tetragonal NiBiNO (P4/nmm, No. 129), at 12 gigapascals
functional: HSEsol
computed band gap: 0.0 eV

La3Au2 (I4/mmm)
functional: OFR2
density of states within about 0.2 eV of the Fermi level: 0.932 states/eV per atom

monoclinic Hg₂GaAlCl₄ (Cm, No. 8)
functional: r2SCAN
computed smallest direct gap: 1.689 eV

tetragonal Pb₃SnHf₂O₉ (P4/mmm, No. 123), at 1.5 gigapascals
functional: mBJ
hole mass (harmonic mean over directions): 0.625 m_e

orthorhombic C₃H₅Br₅NNb (Pna2₁, No. 33), in the C₃H₅Cl₅NNb lattice
functional: HSE06+D3(BJ)
computed band gap: 2.6 eV

orthorhombic Zr₂TiRh₃ (Immm, No. 71), +3% strain applied along the [001] axis
functional: PBEsol
volume: 17 Å³ per atom

tetragonal Pb₄Rh₂Au₂CN (I4/mmm, No. 139)
functional: PBEsol
lowest optical phonon at the zone centre (negative if imaginary): -101.4 cm⁻¹

orthorhombic MoCoPt₂ (Pmm2, No. 25), moments alternating up-down-up-down
functional: r2SCAN
density of states within about 0.4 eV of the Fermi level: 0.662 states/eV per atom
largest spin moment on one atom: 2.168 μB

trigonal CaYCu₂Sn₂ (P3̄m1, No. 164)
functional: r2SCAN
formation energy: -0.6 eV per atom

D022-Mn3Ga (I4/mmm)
functional: MACE-MPA-0 (machine-learned potential)
remark: not the ground state; doubtful: it relaxed to a cell whose proportions differ from the given one's by over 8%
shear modulus (Hill average): 55.67 GPa
Young's modulus (Hill average): 144.7 GPa
energy relative to the P63/mmc structure: 17.86 meV/atom
Poisson's ratio (Hill average): 0.300
longitudinal speed of sound in a polycrystal: 5.025 km/s
transverse speed of sound in a polycrystal: 2.686 km/s

cubic TiNbMn₄ (F4̄3m, No. 216)
functional: r2SCAN+rVV10
remark: doubtful
density of states within about 0.2 eV of the Fermi level: 0.505 states/eV per atom
spin polarisation near the Fermi level: 46.24 %
largest spin moment on one atom: 1.961 μB

4Hc-TaSe2 (P63mc), +4.5% shear strain between [11-20] and [0001]
functional: r2SCAN+D3(BJ)
mean distance to the nearest neighbour: 2.589 Å
shortest distance from Se to its first shell of neighbours: 2.587 Å
longest distance from Se to its first shell of neighbours: 2.599 Å